Computed values

With GGA-PBEsol, we obtain for Bi$_{Pb}$ in pre-perovskite lead titanium oxide (I4/m) (1 in 8) (remark: doubtful) a total spin moment per cell of 0.333 μ_B and a max. atomic spin moment m$_s$ of 0.057 μ_B.
With GGA-PBE, we obtain for neutral Mo$_{Se}$ (site 2 of 3) in WMo$_3$Se$_3$Te$_5$ (P3m1) (36-atom cell) (remark: doubtful: the moment doesn't fit the electron count, so bands are partly filled on this k-mesh) a total spin moment per cell of 1.394 μ_B and a max. atomic spin moment m$_s$ of 1.243 μ_B.
Calculations on Sb substituting for Sn (site 2 of 2) in PbSn4Te5 (I4/mmm) (12.5% Sb) with HSE (remark: doubtful) yield a total spin moment per cell of 0.000 μ_B and a max. atomic spin moment m$_s$ of 0.000 μ_B.
With GGA-PBEsol, we obtain for N$_{O}$ (4-fold site) in CsSbP$_2$O$_8$ (P-3) (4.17% N) a total spin moment per cell of 1 μ_B and a max. atomic spin moment m$_s$ of 0.540 μ_B.
With GGA-PBE, we obtain for neutral Cr$_{In}$ in H$_2$InCrO$_4$ (Pm) (32-atom cell) a total spin moment per cell of 15 μ_B and a max. atomic spin moment m$_s$ of 2.879 μ_B.
With vdW-DF-cx, we obtain for As$_{S}$ (site 3 of 3) in ZrTiS$_3$Se (P3m1) (1 in 12) (remark: doubtful) a total spin moment per cell of 0.276 μ_B and a max. atomic spin moment m$_s$ of 0.048 μ_B.
With GGA-PBEsol, we obtain for S$_{F}$ in villiaumite (sodium fluoride) (1 in 16) a total spin moment per cell of 0.999 μ_B and a max. atomic spin moment m$_s$ of 0.489 μ_B.
Calculations on Sb$_{Ti}$ in zirconium titanate (I-4m2) (1 in 5) with GGA-PBE yield a total spin moment per cell of 0.999 μ_B and a max. atomic spin moment m$_s$ of 0.199 μ_B.
With SCAN, we obtain for Cl substituting for O (next to 1 Fe and 3 In) in In2MnFeO6 (P-6m2) (16.7% Cl) (remark: not the ground state) a total spin moment per cell of 9.237 μ_B and a max. atomic spin moment m$_s$ of 4.196 μ_B.
Calculations on As$_{Te}$ in a sheet of molybdenum ditelluride (7.14% As) with GGA-PBEsol (remark: doubtful: the moment doesn't fit the electron count, so bands are partly filled on this k-mesh) yield a total spin moment per cell of 0.554 μ_B and a max. atomic spin moment m$_s$ of 0.097 μ_B.
With r²SCAN, we obtain for neutral V$_{As}$ (next to 3 Al and 1 In) in In$_2$Al$_4$P$_3$As$_3$ (Cm) (36-atom cell) (remark: doubtful: the moment doesn't fit the electron count, so bands are partly filled on this k-mesh) a total spin moment per cell of 0.894 μ_B and a max. atomic spin moment m$_s$ of 0.058 μ_B.
Calculations on Si$_{N}$ (site 1 of 3) in Sc$_4$AlInN$_6$ (C2) (1 in 24) with r²SCAN yield a total spin moment per cell of 1 μ_B and a max. atomic spin moment m$_s$ of 0.194 μ_B.
Calculations on Ga$_{Zn}$ in HgZnTe$_2$ (P3m1) (11.1% Ga) with GGA-PBE (remark: doubtful) yield a total spin moment per cell of 0.244 μ_B and a max. atomic spin moment m$_s$ of 0.049 μ_B.
Calculations on a neutral Sc vacancy (site 1 of 2) in Sc3AlN4 (R-3m) (32-atom cell) with GGA-PBEsol (remark: doubtful: the moment doesn't fit the electron count, so bands are partly filled on this k-mesh) yield a total spin moment per cell of 1.132 μ_B and a max. atomic spin moment m$_s$ of 0.140 μ_B.
With GGA-PBEsol, we obtain for neutral V$_{La}$ (site 3 of 5) in La$_5$YO$_9$ (P3m1) (45-atom cell) a total spin moment per cell of 3 μ_B and a max. atomic spin moment m$_s$ of 0.301 μ_B.
With PBE+D3(BJ), we obtain for Sb substituting for S (site 1 of 4) in InGa3S4 (P3m1) (1 in 16) (remark: doubtful: the moment doesn't fit the electron count, so bands are partly filled on this k-mesh) a total spin moment per cell of 0.556 μ_B and a max. atomic spin moment m$_s$ of 0.150 μ_B.
Calculations on N substituting for O (site 4 of 5) in SiO2 (C2) (1 in 16) with GGA-PBE yield a total spin moment per cell of 1 μ_B.
Calculations on neutral V$_{Si}$ (site 1 of 2) in GeSi$_2$N$_4$ (Cc) (28-atom cell) with r²SCAN yield a total spin moment per cell of 4 μ_B and a max. atomic spin moment m$_s$ of 0.533 μ_B.
Calculations on a neutral O vacancy in NiCO3 (R-3c) (30-atom cell) with GGA-PBE yield a total spin moment per cell of 0.001 μ_B and a max. atomic spin moment m$_s$ of 1.555 μ_B.
With GGA-PBE, we obtain for neutral H$_{i}$ in Ge$_3$Si (P-1) (32-atom cell) (remark: doubtful) a total spin moment per cell of 0.333 μ_B and a max. atomic spin moment m$_s$ of 0.050 μ_B.
With vdW-DF-C09, we obtain for Br substituting for Se (site 3 of 3) in Sn4S5Se3 (P3m1) (11.1% Br) (remark: doubtful) a total spin moment per cell of 0.000 μ_B and a max. atomic spin moment m$_s$ of 0.000 μ_B.
With LDA, we obtain for P$_{S}$ (site 1 of 3) in Mo$_2$S$_3$Se (P-3m1) (1 in 18) (remark: doubtful) a total spin moment per cell of 0.000 μ_B and a max. atomic spin moment m$_s$ of 0.000 μ_B.
With GGA-PBEsol, we obtain for a neutral S-on-Sn antisite in Co3InSnS2 (R-3m) (28-atom cell) (remark: doubtful: the moment doesn't fit the electron count, so bands are partly filled on this k-mesh) a total spin moment per cell of 1.823 μ_B and a max. atomic spin moment m$_s$ of 0.212 μ_B.
With SCAN, we obtain for a neutral Ga vacancy in InGa2Sb3 (Cm) (30-atom cell) (remark: doubtful: the moment doesn't fit the electron count, so bands are partly filled on this k-mesh) a total spin moment per cell of 0.750 μ_B and a max. atomic spin moment m$_s$ of 0.073 μ_B.